formula  system  theory  remark  result
α-cristobalite SiO2(101) with a surface F concentration of 4.9 × 10¹⁴ atoms/cm²  etch step (*O)3SiF + COF2(g) → (*O)2SiF2 + *OCOF (COF2 breaking the Si-O back bond), simulation cell of 1.63 nm²  r2SCAN+rVV10  -  calculated band gap of the thin slab before the reaction step, including surface states 7.07 eV; calculated thin-slab energy gap at the reaction saddle point, taking surface states into account 6.94 eV; calculated HOMO–LUMO gap of the thin slab with the reaction products adsorbed, including surface states 6.44 eV
adsorbate-free Si(001)-(2 × 1)  reaction In(CH3)3(g) → In(CH3)2* + CH3* (dissociative adsorption; the two halves go to the two atoms of one dimer) at whichever two nearby dimer atoms give the lowest path (bare Si and bare Si), in-plane supercell area of 2.36 nm²  HSE06-D3(BJ)//r2SCAN+rVV10  its k-points omit Γ, so the gap may be too wide  calculated thin-slab band gap including surface states before the reaction 0.94 eV; top of the slab's occupied states referenced to vacuum before the step -5.50 eV; energy of the slab's lowest unoccupied state relative to the vacuum level before reaction -4.56 eV; calculated HOMO–LUMO gap of the thin slab with adsorbed reaction products (including surface states) 1.00 eV
β-Si3N4(0001) with 6.0 NH2 and 6.0 NH per nm²  etch step (*N)2(*NH)SiF + H2O(g) → (*N)2SiF(OH)···*NH2 (H2O adding across the Si-N back bond (to *NH); biaxially strained by +2%), 1.56 nm² cell  HSE06-D3(BJ)//r2SCAN+rVV10  -  calculated band gap of the thin slab before the reaction step, including surface states 4.37 eV; highest occupied orbital energy of the initial slab on the absolute vacuum scale -5.10 eV; slab LUMO energy vs. vacuum before the reaction step -0.74 eV; calculated thin-slab energy gap at the reaction saddle point, taking surface states into account 4.41 eV; calculated HOMO–LUMO gap of the thin slab with the reaction products adsorbed, including surface states 4.27 eV
fluorinated rutile GeO2(110), with 5.6 terminal F and 5.6 bridging F per nm²  etch step *GeF2 + HF(g) → *GeF2-F + H (on 1 O) (HF splitting its H-F bond), at a site with one Ge that starts bonded to O at 1.84, O at 1.84, O at 1.86, O at 1.86, F at 1.92 and F at 1.92 Å, 1.07 nm² cell  HSE06-D3(BJ)//r2SCAN+rVV10  sensitive to the slab's thickness  calculated band gap of the thin slab before the reaction step, including surface states 4.05 eV; highest occupied orbital energy of the initial slab on the absolute vacuum scale -10.79 eV; slab LUMO energy vs. vacuum before the reaction step -6.74 eV
bare p(2×2)-reconstructed Ge(100) surface (buckled dimers)  etch step ClF3(g) → ClF2 (on 1 Ge) + F (on 1 Ge) (ClF3 breaking its Cl-F bond), simulation cell of 1.28 nm²  HSE06-D3(BJ)//r2SCAN+rVV10  its k-points omit Γ, so the gap may be too wide  calculated band gap of the thin slab before the reaction step, including surface states 0.75 eV; highest occupied orbital energy of the initial slab on the absolute vacuum scale -5.09 eV; slab LUMO energy vs. vacuum before the reaction step -4.34 eV; calculated HOMO–LUMO gap of the thin slab with the reaction products adsorbed, including surface states 0.84 eV
(2×1) Si0.5Ge0.5(100) with one hydrogen atom chemisorbed on each atom of the surface dimers  etch step (*Si)Ge(OH)3 + H2O(g) → *SiH + Ge(OH)4(g) (H2O breaking the last Ge-Si back bond; once the site has reacted with 2 H2O), Ge site with initial Ge-O bond lengths of 1.78, 1.79 and 1.80 Å and Ge-Si of 2.39 Å, cleavage of the 2.39 Å bond, 1.22 nm² surface cell  HSE06-D3(BJ)//r2SCAN+rVV10  its k-points omit Γ, so the gap may be too wide; one random arrangement of the alloy  calculated band gap of the thin slab before the reaction step, including surface states 2.18 eV; highest occupied orbital energy of the initial slab on the absolute vacuum scale -5.21 eV; slab LUMO energy vs. vacuum before the reaction step -3.03 eV